{"compound": "La2RuBiO6", "space_group": "No. 225", "method": "AM05", "magnetization M [μ_B/atom]": 0.1}
{"compound": "Fe3IrPt3Ni5", "space_group": "No. 47", "method": "DFT-PBEsol", "magnetization M [μ_B/atom]": 1.1}
{"compound": "TiCo2Al", "space_group": "P4/mmm", "expt.": "TiCo2Al (L2_1, Fm-3m): saturation moment per atom 0.175 μB", "method": "DFT-PBEsol", "magnetization M [μ_B/atom]": 0.2}
{"compound": "ordered LiGdSi0.5Ge0.5", "space_group": "No. 59", "method": "PBE+U", "magnetization M [μ_B/atom]": 0.0}
{"compound": "MoMnO4", "space_group": "No. 65", "method": "RPBE", "magnetization M [μ_B/atom]": 0.7}
{"compound": "silver chromite (AgCrO2)", "space_group": "No. 12", "system": "biaxially strained by +1.5% in the (010) plane, cell otherwise fixed", "method": "DFT (LDA)", "magnetization M [μ_B/atom]": 0.0}
{"compound": "Mn3Sn", "space_group": "No. 194", "system": "spin-polarized, FM", "method": "DFT-PBE", "magnetization M [μ_B/atom]": 1.3}
{"compound": "SbFeO2F2", "space_group": "No. 15", "method": "DFT-PBEsol", "magnetization M [μ_B/atom]": 0.0}
{"compound": "TiTa8AlC6", "space_group": "No. 187", "system": "+1.2% biaxial strain parallel to (0001)", "method": "DFT-PBEsol", "magnetization M [μ_B/atom]": 0.0}
{"compound": "nickel phosphorus trisulfide (NiPS3)", "space_group": "No. 12", "system": "uniaxial strain ∥ [100]: +1%", "method": "PBE+D3(BJ)", "magnetization M [μ_B/atom]": 0.0}
{"compound": "CoFe", "space_group": "P4/mmm", "system": "on the lattice of CoPt", "expt.": "unstrained CoFe (CuZn type, Pm-3m): saturation moment per atom 2.35 μB (0 K, ordered state)", "method": "DFT-r2SCAN", "magnetization M [μ_B/atom]": 2.4}
{"compound": "CoNiZnSn", "space_group": "No. 99", "system": "+2.4% biaxial strain parallel to (001)", "method": "DFT (LDA)", "magnetization M [μ_B/atom]": 0.1}